Task: estimate the r²SCAN on HSE06 geometries result for Be on B's site next to interstitial H in BN in F-43m (charge -1, spin 1/2, about C3v symmetry, nucleus: N with 4 B at 1.55 to 1.59 Å, 1.89 Å from the atom with the most spin, mean of 3 alike) (remark: this charge is never the stable one; in a test radical the isotropic part was over 25% off the all-electron value).
Answer: isotropic part of the nitrogen-14 hyperfine tensor 20.5 MHz and dipolar hyperfine coupling T of ¹⁴N (A∥ = A$_{iso}$ + 2T) 2.25 MHz

Task: estimate the r²SCAN on HSE06 geometries result for O on N's site next to Sc on Al's site in wurtzite AlN in P63mc (charge 0, spin 1/2, about C1 symmetry, nucleus: N with 4 Al at 1.87 to 1.90 Å, 3.6 Å from the atom with the most spin) (remark: in a test radical the isotropic part was over 25% off the all-electron value).
Answer: isotropic part of the nitrogen-14 hyperfine tensor 28.6 MHz and dipolar hyperfine coupling T of ¹⁴N (A∥ = A$_{iso}$ + 2T) 1.73 MHz

Q: What does DD-PBE0 on HSE06 geometries give for nitrogen-site arsenic adjacent to gallium-site zinc (As$_{N}$–Zn$_{Ga}$) in wurtzite GaN (charge 0, spin 1/2, about Cs symmetry, nucleus: N with 3 Ga at 1.92 to 1.93 Å and 1 Zn at 1.96 Å, 3.25 Å from the atom with the most spin, mean of 2 alike)?
A: The isotropic part of the nitrogen-14 hyperfine tensor is 7.11 MHz, the dipolar hyperfine coupling T of ¹⁴N (A∥ = A$_{iso}$ + 2T) is 3.88 MHz, the e²Qq/h (¹⁴N) is -0.68 MHz and the Voronoi spin population of the atom is 0.072 electrons.

Q: What does DD-PBE0 on HSE06 geometries give for a silicon-on-nitrogen antisite defect adjacent to silicon-site titanium (Si$_{N}$–Ti$_{Si}$) in beta-Si$_3$N$_4$ in P6$_3$/m, No. 176 (charge +2, spin 3/2, on the N site with 3 Si at a mean 1.74 Å, about Cs symmetry, nucleus: N with 3 Si at 1.72 to 1.76 Å, 3.34 Å from the atom with the most spin, mean of 2 alike) (remark: the ground state is unsure)?
A: The isotropic part of the nitrogen-14 hyperfine tensor is 5.11 MHz, the dipolar hyperfine coupling T of ¹⁴N (A∥ = A$_{iso}$ + 2T) is 0.58 MHz, the e²Qq/h (¹⁴N) is -2.38 MHz and the Voronoi spin population of the atom is 0.041 electrons.